{"formula": "In2ScGaAl4O12", "sg": "#1", "xc": "PBE", "remark": "doubtful: it includes the strain energy of another functional's geometry", "mixing enthalpy with respect to Cm InGaAl2O6 and Cm InScAl2O6 [meV atom⁻¹]": 4.117}